First-principles data

* non-polar orthorhombic (Pbcn) HfO2, clamped to the polar phase's (111) plane at +3% biaxial strain, in its own lowest orientation: PBEsol (remark: not checked against measurements) film energy relative to the polar orthorhombic phase (Pca2_1) film 25.9 meV per formula unit
* gas-phase dissociation WCp2H2 → WCpH2 + Cp: B2GP-PLYP-D3(BJ)//ωB97X-D3(BJ) (remark: not checked against measurements; a ground state's spin is unsure) bond dissociation energy at 0 K 5.92 eV
* GaF3(01-12) at its fivefold site, reaction Ga* + 3 F* + C2H6(g) → Ga vacancy + GaF2(C2H5)(g) + HF(g) at a top Ga atom (originally bonded to 5 F), surface area of 2.01 nm² per cell: rev-vdW-DF2//r²SCAN+rVV10 (remark: r2SCAN+rVV10 missed its lab check on which materials etch) energy of the overall reaction per atom removed 4.23 eV
* non-crystalline InGaZnO4 formed by cooling at 270 kelvin per picosecond, In atom (neighbours O at 2.01, 2.13, 2.15 and 2.20 Å; H at 1.88 Å; nearest metal Ga at 3.07 Å; 1.88 Å from the defect) at an O vacancy holding one H (charge -1; as H on metal; the missing O was bonded to 2 In and 1 Zn; nearest metals In at 1.9 Å, In at 2.0 Å, In at 2.6 Å, Ga at 3.2 Å and Ga at 3.3 Å): HSE06 ΔSCF on r²SCAN geometries (remark: not checked against measurements; a learned potential made the glass; metals trap two of the electrons, and in HSE06 such forms are almost never as stable as charge +1; includes a lasting rearrangement of the glass; without the cell's charged background, about 0.2 eV higher per unit of positive charge) In 3d XPS binding energy shift vs. the mean over In atoms in the defect-free film 0.06 eV
* gas-phase reaction Ti(NMe2)3(hmds) → Ti(NMe2)3 + hmds, hmds: bis(trimethylsilyl)amido: PBE0-D3(BJ) Ti-N bond length to the leaving ligand in the reactant 1.937 Å, total Mayer-Wiberg bond order to the leaving ligand 0.86, relaxed force constant of the cleaved bond, before cleavage 242 N/m, net Bader charge on the leaving group in the reactant -0.59 e, electronic dissociation energy to unrelaxed fragments 461 kJ mol⁻¹
* dissociation of aqueous [SnF3(OH)(H2O)2] into H⁺ and [SnF3(OH)2(H2O)]⁻: ωB97M-V/SMD//B3LYP-D4 with 12 explicit outer waters (remark: this method missed its lab check; the method's mean absolute error on like measurements is 1.6 log units) acid dissociation constant (pKa) at 25 °C 3.9, standard reaction Gibbs energy at 25 °C 22.1 kJ mol⁻¹
* gaseous Hf(OH)4, name: tetrahydroxohafnium: binary-encounter-Bethe (BEB) theory on Hartree-Fock orbitals with an ωB97M-V threshold (remark: not checked against measurements; Hartree-Fock's electronic state may differ from DFT's) 100 eV total electron ionisation (EI) cross-section 11.1 Å², 200 eV total electron ionisation (EI) cross-section 9.50 Å², 500 eV total electron ionisation (EI) cross-section 5.94 Å², 1000 eV total electron ionisation (EI) cross-section 3.69 Å²
* reaction MoCl5* + Al* → MoCl4* + AlCl* on the Mo(321) surface: optB88-vdW//rev-vdW-DF2 (remark: this method puts whole depositions too far uphill) ΔE_rxn (species adsorbed separately) -0.76 eV
* B1 magnesia, oxygen interstitial (O_i), ground-state configuration in each charge state: HSE06 (remark: the supercell may bias an open shell's anisotropy; not checked against measurements) lowest principal value of the elastic dipole tensor for q = +1, E_F = E_VBM (positive = expansive) 10.7 eV, intermediate principal double-force moment of the defect (elastic dipole, positive = expansive), charge +1, Fermi level at the top of the valence band 13.7 eV, maximum principal elastic dipole, charge +1, E_F − E_VBM = 0 (positive for expansion) 17.7 eV
* hydroxylated α-Al2O3(0001) surface with 15.3 bridging OH groups per nm², Cl atom (in Cl2P; bonded to P; accepting an H bond from O; one of 2 alike) of reacted PCl3 (split into Cl2P (on O) and HCl (with H from the slab, with no bond to the surface)), adsorbate coverage of 0.73 per nm²: HSE06 ΔSCF on r²SCAN+rVV10 geometries (remark: its lab check passed, but had no case like this; other products may be lower) Cl 2p3/2 BE (vs. E_vac of the adsorbate-free surface, one-point calibration to experiment) 203.56 eV
* MoF5 + HF abstraction channel of the gas-phase H + MoF6 reaction: PBE0-D3(BJ)//ωB97X-D3(BJ) (remark: the same calculation in ωB97M-V missed its lab check on transition metals' reaction enthalpies) Δ_rH(298 K) -196.6 kJ mol⁻¹
* Ir(111) surface, no adsorbates or surface termination groups, reaction Pt(MeCp)Me3 → C9H15Pt* + H* (dissociative adsorption), A = 1.02 nm² per surface cell: r²SCAN+rVV10 Bader net atomic charge on the reacting C atom, transition state -0.09 e, Bader net atomic charge on the reacting H atom, transition state 0.07 e
* methyl-terminated amorphous SiO2 with residual OH (2.8 Si-CH3 and 1.4 OH per nm²), a model of SiOCH, reaction O-H* + BuCHCH2 → O-(BuCHCH2·H)* (BuCHCH2 = 1-hexene), 1.45 nm² surface unit cell, gas-phase pressure of 10 Pa: transition-state theory on r²SCAN+rVV10 (remark: this method missed its lab check on sticking probabilities; one patch of a glass that a learned potential made; the slab may have a lower form) log10(net TOF / s⁻¹) at 150 °C, without competing reactions -15.2, log10(net TOF / s⁻¹) at 250 °C, without competing reactions -12.5, log10(net TOF / s⁻¹) at 350 °C, without competing reactions -10.7, log10(net TOF / s⁻¹) at 450 °C, without competing reactions -9.4
* wurtzite aluminium nitride, silicon atom occupying a nitrogen lattice site (Si_N), charge +2, spin 3/2, about C3v symmetry, nucleus: Al with 4 N at 1.86 to 1.90 Å, 4.9 Å from the atom with the most spin, mean of 6 alike: DD-PBE0 on HSE06 geometries e²qQ/h of ²⁷Al -3.65 MHz, integrated spin magnetization in the atom's Voronoi volume 0.006 electrons
* (102)[010] STGB in C11b WSi2: r2SCAN (remark: a lower structure may exist) largest interstitial void radius, measured to the nearest nucleus 2.14 Å
* the gas-phase ligand exchange IrF6 + BH3 → IrHF5 + BH2F: CCSD(T)//ωB97X-D3(BJ) (remark: not checked against measurements; DFT didn't confirm the whole path; strong spin-orbit coupling is left out; its basis overbinds saddles with such heavy atoms, so the barrier is probably too low) transition-state enthalpy at 298 K (relative to the separated reactants, quartet path, step 2 of 2) -35.4 kJ/mol
* gas-phase reaction MgCp(OiPr) → MgCp + OiPr: r²SCAN-D4//PBE0-D3(BJ) (remark: not checked against measurements) bond dissociation energy at 298 K (as an enthalpy) 376.6 kJ mol⁻¹
* CH3NH(a) → CH2NH(a) + H(a) on the Si-terminated (110) face of Mo5Si3: harmonic transition-state theory on r²SCAN+rVV10//rev-vdW-DF2 (remark: the same calculation in rev-vdW-DF2 missed its lab check on barriers) log10 k_fwd (s⁻¹) at 200 °C -5.3, log10 k_fwd (s⁻¹) at 300 °C -2.1, log10 k_fwd (s⁻¹) at 400 °C 0.2, log₁₀(k_−1/s⁻¹), reverse step, per site with θ = 1 for each reacting adsorbate, T = 300 °C -2.5
* amorphous 1:3:2 indium-gallium-zinc oxide, Ga atom (bonded to 4 O at 1.79 to 1.87 Å), non-defective cell, melt-quench realization 2: r²SCAN with semicore states (remark: such values missed their lab check; a learned potential made the glass) ⁷¹Ga QCC (C_Q) 16.5 MHz
* first saddle point along the reaction coordinate for Si–O cleavage by OH⁻ in water (SiO2 modeled as a Si(OH)3-OSiH3 cluster), 3 further explicit waters, etchant at 1 mol/L, associative path; at this point: Si-O forms and H transfer: ωB97M-V/SMD//B3LYP-D4 Wiberg bond index (WBI) for the Si-O bond to the departing group 0.64, q_IAO(central Si) 1.88 e, IAO charge on the leaving O -1.03 e, Si-O WBO (bond being formed) 0.23
* the reaction AlH2F* → AlHF* + H* on W(110): harmonic transition-state theory on RPBE//rev-vdW-DF2 (remark: no saddle, as the path falls straight to the products) log10 k_fwd (s⁻¹) at 200 °C 13.0, log10 k_fwd (s⁻¹) at 300 °C 13.0, log10 k_fwd (s⁻¹) at 400 °C 13.0, log₁₀(k_−1/s⁻¹), reverse step, per site with θ = 1 for each reacting adsorbate, T = 300 °C 11.5, log10 of the reaction probability per incident gas molecule at 300 °C 0.0
* gas-phase reaction SeMe2 + H2O → SeMe(OH) + CH4: ωB97M(2)//PBE0-D3(BJ) (remark: not checked against measurements; the barrier from the reactants' complex may be much higher) enthalpy of activation at 298 K (one step, relative to separated reactants) 354.5 kJ mol⁻¹
* RhH(PF3)3 adsorbed on Rh(111) precovered with 5.1 P per nm², 1.57 nm² cell: RPBE//rev-vdW-DF2 (remark: the same calculation in rev-vdW-DF2 missed its lab check on clean surfaces) formation energy ΔE_f with respect to solid rhodium and gaseous HF, PH3 and H2 -3.83 eV, shift in adsorption energy vs. the clean surface (positive if weaker) 1.14 eV
* 6-atom Ti cluster adsorbed on Si(111) whose top Si atoms each carry one CH3, most stable cluster geometry obtained, surface reaction not included: r²SCAN+rVV10 (remark: this method missed its lab check; an atom lies within the surface; may include a change of the surface itself; includes the cost of raising sunken adatoms to the surface; rests on an intact structure that is metastable against reacting with the surface) E_b = [n E_adatom/slab − E_cluster/slab − (n − 1) E_slab]/n 0.27 eV, dissociation energy for loss of one atom as an isolated adatom 1.08 eV
* N_O in amorphous In-Ga-Zn-O (In:Ga:Zn = 1:1:2), O site, d(Ga–O) = 1.84, 1.88 Å and d(Zn–O) = 1.97 Å in the defect-free cell: r2SCAN (remark: a learned potential made the glass; not checked against measurements, and a related check on crystals missed; one site in one model; includes a lasting rearrangement of the glass) transition level (-1/+1) above E_v 1.07 eV
* MnP-type NiSi(010) with one Ta adatom per surface cell, surface unit cell of area 114 Å²: r2SCAN average Ni-Ta bonding distance, added atoms to substrate atoms 2.70 Å, average Si-Ta bonding distance, added atoms to substrate atoms 2.51 Å
* gas-phase reaction Ti(SMe)4 → Ti(SMe)3 + SMe: a collision-limit estimate on ωB97M(2)//PBE0-D3(BJ) (remark: not checked against measurements) log₁₀ of the upper-bound high-pressure-limit rate coefficient in s⁻¹ at 200 °C -15.2, log₁₀ of the upper-bound high-pressure-limit rate coefficient in s⁻¹ at 300 °C -9.3, log₁₀ of the upper-bound high-pressure-limit rate coefficient in s⁻¹ at 400 °C -5.1
* a-Si3N4 surface bearing 4.3 NH2 groups and 4.3 NH groups per nm², reaction N-H* + HfCl4 → N-HfCl3* + HCl at a full inhibitor layer of 2,2,6,6-tetramethyl-3,5-heptanedione (enol) (bound by Hthd + NH2* → C11H19O2* + NH3; 1.7 per nm²), less one molecule per cell,, 1.16 nm² surface unit cell, gas-phase pressure of 10 Pa: transition-state theory on rev-vdW-DF2//r²SCAN+rVV10 (remark: not checked against measurements; its edge-sharing tetrahedra may be unusually reactive; one patch of a glass that a learned potential made; the reference layer relaxed to a lower form; the slab has a lower form; with estimated vibrations) log10(net TOF / s⁻¹) at 150 °C, without competing reactions -0.7, log10(net TOF / s⁻¹) at 250 °C, without competing reactions 1.9, log10(net TOF / s⁻¹) at 350 °C, without competing reactions 3.1
* Al-doped HfO2/SiO2/Si(001), mean line of the regular O atoms inside the amorphous SiO2 on the channel's lower face in a stack: HSE06 ΔSCF (remark: one small model of the interface; includes this model's interface dipole) Si-VBM-referenced O 1s binding energy E_b with single-line calibration to experiment 532.05 eV
* zinc-blende AlAs (F-43m), interstitial O, in the lowest form on its migration path: r2SCAN (remark: a rival form or path lies close; not checked against measurements) ΔV_rel (q = -2, E_F = E_V) 3.1 Å3, defect relaxation volume in charge state -2 at E_F = E_CBM 9.4 Å3
* 4H-carborundum (P6_3mc), vanadium atom occupying a silicon lattice site, -1 charge state with 2 unpaired electrons, at the Si k site of the 4H polytype: HSE06 (remark: from a small supercell, whose images affect the defect strongly) on-site force constant of V along the softest direction 16.5 eV/Å², on-site IFC of V (intermediate axis) 21.2 eV/Å², on-site spring constant k_max of vanadium in the direction of greatest stiffness 21.2 eV/Å²
* Cu(111) with adsorbed SiH2Cl2: rev-vdW-DF2 (remark: this method missed its lab check) adsorbate binding energy (negative = attractive) -0.45 eV, formation energy taking HCl(g), SiH4(g) and H2(g) as reference states -2.04 eV